## ScB<sub>4</sub>N<sub>5</sub> [I-4]
SevenNet-l3i5 (machine-learned potential) results
bulk modulus K: 262 GPa

## Cu<sub>3</sub>Co<sub>2</sub>W<sub>3</sub> [P-62m]
MACE-MPA-0 (machine-learned potential) results
bulk modulus K: 218 GPa